First-principles data

- ZrTe2 (zirconium telluride) (P-3m1): PBE+D3(BJ) unit-cell edge length a 3.866 angstrom, c lattice constant 6.518 angstrom, volumetric mass density 6.820 g cm⁻³, mean NN distance 2.881 angstrom, shortest center-to-vertex distance in the Te coordination polyhedron 2.881 angstrom, longest Te bond length in the first coordination shell 2.881 angstrom [expt.: a = 3.95, c = 6.63 Å (octahedral coordination), density 6.38 g/cm³]
- La2NiInSb4 (lanthanum nickel indium antimonide) (P-4m2): GGA-PBE density of states N(E) averaged over approximately EF ± 0.2 eV 0.301 states/eV per atom
- tetragonal FeTe: rVV10 unit-cell edge length a 3.661 angstrom, c lattice constant 6.666 angstrom, volumetric mass density 6.820 g cm⁻³, mean NN distance 2.597 angstrom [expt.: a = 3.822, c = 6.281 Å (tetragonal, polycrystal, 300 K, XRD Rietveld refinement), density 6.8 g/cm³]
- SnO (tin oxide) (Pmn21), under +5.4% shear between [001] and [100]: LDA (VWN) calculated lowest direct band-gap energy E_dir 1.870 eV [expt.: unstrained SnO (P4/nmm): smallest direct gap 2.27 eV]
- Y2GeSiO7 (Cm): GGA-PBEsol calculated lowest direct band-gap energy E_dir 4.319 eV
- MgCdAsCl (P3m1), on the lattice of MgZnAsCl: GGA-PBEsol mean NN distance 2.518 angstrom, average distance from the Cd site to the atoms in its nearest-neighbour shell 2.493 angstrom
- CdHgZn2Te4 (cadmium mercury zinc telluride) (I-4), uniaxial [110] strain of +2.25%: PET-OMat-S (machine-learned potential) ΔE vs. the undeformed cell 2.517 meV/atom, uniaxial stress σ (positive in tension) 1.059 GPa
- Ti2PdCoSi4 (titanium palladium cobalt silicide) (Pm), at 3 gigapascals: WC calculated band gap Eg 0.00 eV